First-principles data

tBuCOOH adsorbed on TiN(111), with a full layer of O in the places of the next N (coverage 1.08 per nm², intact) was studied in vdW-DF2 (remark: an idealized termination; at best metastable, as a reacted form is lower in r2SCAN+rVV10; a bond of the surface opens), where its shortest bond from adsorbate O to surface Ti equals 2.04 Å.